First-principles data

r2SCAN on r2SCAN+rVV10 geometries predicts that a surface Ge atom (bonded to 3 Ge, and to O of the adsorbate; 0.5 Å below the adsorbate-free surface's top heavy atom) beside the adsorbed product of the step MoO2Cl2 → MoO2Cl* + Cl* on bare Ge(100), with buckled dimers (p(2×2)) (coverage 0.78 per nm²) (remark: the product may have lower forms) has a net Bader charge of the germanium atom in the ground state of 0.48 e and a Ge Bader charge (core-hole state, incl. hole charge) of 0.30 e.
r2SCAN+rVV10 predicts that a lone Cu adatom on the Zn-alloyed Co(0001) surface, with Zn in 25% of top-layer sites (remark: this method missed its lab check on metal adatoms; the added element's arrangement is assumed) has an E_ad, free-atom reference (negative for exothermic adsorption) of -3.289 eV.